With TM, we obtain for Ga substituting for Rh in Ti2Rh (I4/mmm) (1 in 9) a DOS within ~0.4 eV of EF of 0.647 states/eV per atom.
Calculations on ZnIn5As5Sb (#5) (two dopants in close proximity) with LDA (remark: doubtful: it includes the strain energy of another functional's geometry) yield an E_int of the pair (< 0 for attraction) of -0.012 eV.
Calculations on Mg2Zn6S2Te5I (#1) (two dopants in close proximity) with r2SCAN (remark: doubtful: the reference from which the result counts may be unsound) yield an E_int of the pair (< 0 for attraction) of -0.643 eV.
With PBEsol, we obtain for a neutral Al-on-Ga antisite (site 1 of 3) in Ga3Al5N7P (P3m1) (48-atom cell, from the pure elements) an E_form of -1.74 eV.
Calculations on Pt substituting for Si in modified spinel magnesium orthosilicate (1 out of 8) with TM yield a total spin magnetic moment of the cell of 2 μB and a largest local spin magnetic moment μ_spin of 1.002 μB.
With r2SCAN, we obtain for Ta3NbO10 (#6) a ΔEf of -2.96 eV atom⁻¹.
With LDA, we obtain for a sheet of Ge2Bi2Se5 (P-3m1) (2 layers) a calculated smallest valence-to-conduction band gap at the same k-point of 0.420 eV.
With MACE-MPA-0 (machine-learned potential), we obtain for a neutral vacancy on the Te sublattice (next to 4 Sc) in CsSc3Cu2Te6 (#12) (36-atom supercell, elemental reference states) an E_form of 2.61 eV.